First-principles data

Task: estimate the r²SCAN result for a (11-20) slab of breithauptite (nickel antimonide) (No. 194) (7.8 Å film).
Answer: average nearest-neighbour interatomic distance 2.513 Å, z_max − z_min of the slab's atomic positions 5.997 Å and minimum distance between any two atoms 2.469 Å

Task: estimate the GGA-PBE result for a (100)-oriented tetragonal AlNO4 surface (No. 82) (4.6 Å film).
Answer: average nearest-neighbour interatomic distance 1.415 Å, z_max − z_min of the slab's atomic positions 6.595 Å and minimum distance between any two atoms 1.212 Å

Q: What does GGA-PBEsol give for a (11-20)-oriented rhombohedral yttrium scandium indium nitride Y2ScInN4 surface (No. 160) (5.0 Å film)?
A: The average nearest-neighbour interatomic distance is 2.145 Å, the z_max − z_min of the slab's atomic positions is 3.360 Å and the minimum distance between any two atoms is 1.979 Å.

Q: What does GGA-PBE give for a two-dimensional (2D) nanosheet of Sc3BiSb4Se4Te8?
A: The average nearest-neighbour interatomic distance is 2.871 Å, the thickness d from the bottommost to the topmost atom is 7.184 Å, the unit-cell parameter a is 8.336 Å, the b-axis length is 14.54 Å, the average bond length from Bi to its 6 closest atoms is 3.115 Å and the average bond length from Sc to its 6 closest atoms is 2.893 Å.

Task: estimate the GGA-PBE result for a (010)-oriented orthorhombic vanadium-gallium surface (No. 65) (8.3 Å film).
Answer: average nearest-neighbour interatomic distance 2.536 Å, z_max − z_min of the slab's atomic positions 6.652 Å and minimum distance between any two atoms 2.459 Å

Task: estimate the GGA-PBEsol result for a (001)-oriented monoclinic hafnium titanate surface (No. 12) (21.6 Å film).
Answer: average nearest-neighbour interatomic distance 1.927 Å, z_max − z_min of the slab's atomic positions 21.61 Å and minimum distance between any two atoms 1.819 Å

Q: What does r²SCAN give for a sheet of W2MoTeS3Se2?
A: The average nearest-neighbour interatomic distance is 2.465 Å, the thickness d from the bottommost to the topmost atom is 3.658 Å, the unit-cell parameter a is 3.287 Å, the b-axis length is 17.01 Å, the average bond length from S to its 3 closest atoms is 2.414 Å and the average bond length from Te to its 3 closest atoms is 2.713 Å.

Task: estimate the r²SCAN result for a (11-20)-oriented rhombohedral intermetallic RuIr surface (No. 166) (6.7 Å film).
Answer: average nearest-neighbour interatomic distance 2.579 Å, z_max − z_min of the slab's atomic positions 5.129 Å and minimum distance between any two atoms 2.563 Å

Task: estimate the GGA-PBEsol result for a (001)-oriented cubic iron surface (No. 225) (8.5 Å film) (remark: doubtful).
Answer: average nearest-neighbour interatomic distance 2.355 Å, z_max − z_min of the slab's atomic positions 6.671 Å and minimum distance between any two atoms 2.342 Å

Task: estimate the GGA-PBEsol result for a (11-20)-oriented trigonal cadmium mercury zinc telluride CdHgZnTe3 surface (No. 156) (4.5 Å film).
Answer: average nearest-neighbour interatomic distance 2.649 Å, z_max − z_min of the slab's atomic positions 2.901 Å and minimum distance between any two atoms 2.554 Å

Task: estimate the GGA-PBEsol result for a (100)-oriented tetragonal silver copper oxide AgCuO surface (No. 95) (8.8 Å film).
Answer: average nearest-neighbour interatomic distance 1.902 Å, z_max − z_min of the slab's atomic positions 8.044 Å and minimum distance between any two atoms 1.737 Å

Task: estimate the GGA-PBEsol result for a (100)-oriented orthorhombic LaFe2AsN surface (No. 63) (5.8 Å film) (remark: doubtful).
Answer: average nearest-neighbour interatomic distance 2.032 Å, z_max − z_min of the slab's atomic positions 3.933 Å and minimum distance between any two atoms 1.700 Å

Task: estimate the LDA result for a (11-20)-oriented α-lithium gallate surface (No. 166) (5.8 Å film).
Answer: average nearest-neighbour interatomic distance 1.887 Å, z_max − z_min of the slab's atomic positions 4.312 Å and minimum distance between any two atoms 1.820 Å

Task: estimate the rev-vdW-DF2 result for a two-dimensional (2D) nanosheet of tetragonal lead tin oxide PbSnO2 (No. 129) (4 layers).
Answer: average nearest-neighbour interatomic distance 2.279 Å, thickness d from the bottommost to the topmost atom 17.62 Å and average interlayer spacing 5.096 Å

Q: What does GGA-PBEsol give for a (100)-oriented orthorhombic intermetallic Fe3Co surface (No. 51) (5.9 Å film)?
A: The average nearest-neighbour interatomic distance is 2.401 Å, the z_max − z_min of the slab's atomic positions is 3.963 Å and the minimum distance between any two atoms is 2.357 Å.

Q: What does GGA-PBE give for a (11-20)-oriented trigonal lanthanum yttrium oxide surface (No. 156) (5.7 Å film)?
A: The average nearest-neighbour interatomic distance is 2.198 Å, the z_max − z_min of the slab's atomic positions is 4.380 Å and the minimum distance between any two atoms is 2.078 Å.

Q: What does GGA-PBEsol give for a (10-10)-oriented hexagonal zinc selenide surface (3.4 Å film)?
A: The average nearest-neighbour interatomic distance is 2.367 Å, the z_max − z_min of the slab's atomic positions is 1.686 Å and the minimum distance between any two atoms is 2.367 Å.

Task: estimate the GGA-PBE result for a (110)-oriented cubic zinc telluride surface (8.7 Å film).
Answer: average nearest-neighbour interatomic distance 2.621 Å, z_max − z_min of the slab's atomic positions 6.968 Å and minimum distance between any two atoms 2.613 Å

Q: What does GGA-PBEsol give for the (100) surface of LaPd2Ge2 (I4/mmm) (6.5 Å film)?
A: The average nearest-neighbour interatomic distance is 2.598 Å, the z_max − z_min of the slab's atomic positions is 4.595 Å and the minimum distance between any two atoms is 2.422 Å.

Task: estimate the GGA-PBEsol result for a (110)-oriented tetragonal intermetallic CoNi2Cu2 surface (No. 139) (3.5 Å film).
Answer: average nearest-neighbour interatomic distance 2.375 Å, z_max − z_min of the slab's atomic positions 1.721 Å and minimum distance between any two atoms 2.320 Å

Task: estimate the GGA-PBEsol result for a (010)-oriented monoclinic intermetallic TaW3Ag surface (No. 8) (6.8 Å film).
Answer: average nearest-neighbour interatomic distance 2.665 Å, z_max − z_min of the slab's atomic positions 4.681 Å and minimum distance between any two atoms 2.619 Å

Task: estimate the GGA-PBEsol result for a (001)-oriented face-centered cubic palladium surface (21.3 Å film).
Answer: average nearest-neighbour interatomic distance 2.734 Å, z_max − z_min of the slab's atomic positions 19.33 Å and minimum distance between any two atoms 2.721 Å

Task: estimate the PBE+D3(BJ) result for a two-dimensional (2D) nanosheet of monoclinic indium gallium selenide In5GaSe6 (No. 8) (1 layer).
Answer: average nearest-neighbour interatomic distance 2.599 Å, thickness d from the bottommost to the topmost atom 5.294 Å and unit-cell parameter a 6.900 Å

Q: What does GGA-PBEsol give for a (110)-oriented tetragonal gadolinium yttrium nitride GdYN2 surface (No. 123) (7.3 Å film)?
A: The average nearest-neighbour interatomic distance is 2.363 Å, the z_max − z_min of the slab's atomic positions is 4.823 Å and the minimum distance between any two atoms is 2.333 Å.

Q: What does GGA-PBE give for the (10-10) surface of Li5Bi (R32) (7.6 Å film)?
A: The average nearest-neighbour interatomic distance is 2.811 Å, the z_max − z_min of the slab's atomic positions is 6.910 Å and the minimum distance between any two atoms is 2.563 Å.

Task: estimate the GGA-PBE result for a (10-10)-oriented 3R-copper indium oxide surface (4.8 Å film).
Answer: average nearest-neighbour interatomic distance 1.895 Å

Q: What does GGA-PBE give for a two-dimensional (2D) nanosheet of Bi3Sb3Se8S?
A: The average nearest-neighbour interatomic distance is 2.838 Å, the thickness d from the bottommost to the topmost atom is 6.910 Å, the unit-cell parameter a is 7.118 Å, the b-axis length is 7.126 Å, the average bond length from S to its 3 closest atoms is 2.968 Å and the average bond length from Se to its 3 closest atoms is 2.890 Å.

Task: estimate the GGA-PBEsol result for a (10-10)-oriented hexagonal tungsten mononitride surface (No. 186) (10.0 Å film).
Answer: average nearest-neighbour interatomic distance 1.986 Å, z_max − z_min of the slab's atomic positions 8.691 Å and minimum distance between any two atoms 1.952 Å

Task: estimate the GGA-PBEsol result for a slab cut parallel to the (001) plane of manganese diselenide (about 9 Å thick, with Te for the outermost Se).
Answer: average nearest-neighbour interatomic distance 2.455 Å, thickness d from the bottommost to the topmost atom 9.150 Å and nearest-neighbor distance between a substituted site and the rest of the film 2.642 Å

Q: What does PBE+D3(BJ) give for a two-dimensional (2D) nanosheet of trigonal SnSSe (No. 164) (4 layers)?
A: The average nearest-neighbour interatomic distance is 2.642 Å, the thickness d from the bottommost to the topmost atom is 20.73 Å and the average interlayer spacing is 5.868 Å.

Q: What does GGA-PBEsol give for a (001)-oriented cubic V4GaS8 surface (9.6 Å film)?
A: The average nearest-neighbour interatomic distance is 2.262 Å, the z_max − z_min of the slab's atomic positions is 7.474 Å and the minimum distance between any two atoms is 2.195 Å.

Task: estimate the GGA-PBE result for a (100)-oriented monoclinic intermetallic Mg4PdZn surface (No. 12) (10.0 Å film).
Answer: average nearest-neighbour interatomic distance 2.775 Å, z_max − z_min of the slab's atomic positions 8.227 Å and minimum distance between any two atoms 2.750 Å